Calculated properties

At the r2SCAN level, Cs2Rb3ReO6 in C2/m shows a m<sub>h</sub>* along [101] of 4.7 m_0, a m<sub>h</sub>* along [10−1] of 10 m_0 and an effective hole mass parallel to b of 19 m_0.